With PBEsol on r2SCAN+rVV10 geometries, we obtain for a freestanding (100)-oriented tetragonal Hf0.5Zr0.5O2 (P42/nmc) thin film with a thickness of 16 cation layers (indexed on a 3.6 × 3.6 × 5.2 Å cell, Hf and Zr in alternate planes, bare) (remark: not checked against measurements) a specific surface energy (mean of both faces) of 1.30 J m⁻², an E − E(bulk monoclinic P21/c) of 294.4 meV per cation, a parent-crystal ΔE vs. bulk monoclinic (P21/c) of 106.7 meV per cation and an absolute vacuum-level difference between the two surfaces of 0.00 eV.
With PBEsol on r2SCAN+rVV10 geometries, we obtain for a free-standing (111) film of 3 cation layers cut from non-polar orthorhombic (Pbcn) HfO2 (indexed on a 4.9 × 5.7 × 5.2 Å cell, bare) (remark: not checked against measurements; it may have no barrier to the lower form; only metastable) a specific surface energy (mean of both faces) of 1.36 J m⁻², an E − E(bulk monoclinic P21/c) of 812.6 meV per cation and an absolute vacuum-level difference between the two surfaces of 0.00 eV.
Calculations on a substrate-free ZrO2 film 4 cation layers thick, cut parallel to the (100) plane of the antipolar Pbca crystal (indexed on a 10.1 × 5.3 × 5.1 Å cell, bare) with PBEsol on r2SCAN+rVV10 geometries (remark: not checked against measurements) yield a specific surface energy (mean of both faces) of 1.72 J m⁻², an E − E(bulk monoclinic P21/c) of 758.8 meV per cation, a parent-crystal ΔE vs. bulk monoclinic (P21/c) of 41.0 meV per cation and an absolute vacuum-level difference between the two surfaces of 0.00 eV.